r2SCAN predicts that CaMg2Cl6 in P-31m has a theoretical density of 2.36 g/cm^3, an energy above the lowest-energy combination of other phases of 6 meV/atom and a cohesive energy of 3.83 eV/atom.